GaAl2P3 (P3m1)
functional: HSE06
computed smallest direct gap: 3.048 eV

As2BaMg2 (Fddd, No. 70)
functional: HSE06
computed smallest direct gap: 1.468 eV